First-principles data

Formula  Symmetry  Case  Method  Remark  Result
LiPd  P-6m2, No. 187  (11-20)-oriented surface, 8.2 Å thick film  GGA-PBEsol  -  surface energy γ 1.36 J/m²
GaAl3P2As2  Pm, No. 6  Pb_{Ga}, on 1 of 4 sublattice sites  r2SCAN meta-GGA  -  energy of substitution 1.86 eV
rock salt magnesium monosulfide  Fm-3m, No. 225  (001)-oriented surface, 5.2 Å thick film  GGA-PBE  doubtful: it includes the strain energy of another functional's geometry  surface energy γ 0.33 J/m²
L12 PtAu3  Pm-3m, No. 221  Ni_{Pt}, on 1 of 8 sublattice sites  DFT-LDA  doubtful: it includes the strain energy of another functional's geometry  energy of substitution 0.32 eV
AlGa3N2P2  P3m1, No. 156  -  GGA-PBE  doubtful: it includes the strain energy of another functional's geometry  excess enthalpy over a mechanical mixture of P3m1 Al2NP and P3m1 Ga2NP 25.57 meV atom⁻¹
HfZrTi2Ge4Si4  C222, No. 21  -  DFT-LDA  doubtful: it includes the strain energy of another functional's geometry  excess enthalpy over a mechanical mixture of F222 ZrTiGe2Si2 and F222 HfTiGe2Si2 0.110 meV atom⁻¹
MnP2SnS6  C2, No. 5  2D sheet, 1-layer-thick film  r2SCAN+rVV10  -  CBM depth below vacuum 4.12 eV
GaAlN2  R-3m  neutral Ga-on-Al antisite, 32-atom cell, from the pure elements  GGA-PBEsol  -  formation energy E_f 2.51 eV
B2 HfCo  Pm-3m  (110) surface, 11.2 Å film  GGA-PBE  -  surface energy γ 1.72 J/m²
Zr3CN  R32, No. 155  V_{C} (q = 0), 30-atom supercell, referenced to the pure elements  GGA-PBEsol  -  formation energy E_f 1.61 eV
chalcopyrite AgGaS2  I-42d  (110) surface, 6.1 Å film  GGA-PBE  -  surface energy γ 0.36 J/m²
HfGeZrTiO8  Pm  N substituting for O (next to 1 Hf and 2 Ti), 6.25% N  HSE06 hybrid DFT  -  computed highest occupied to lowest unoccupied eigenvalue gap 2.411 eV; total spin moment per cell 1 μ_B; largest local magnetic moment (spin contribution) 0.570 μ_B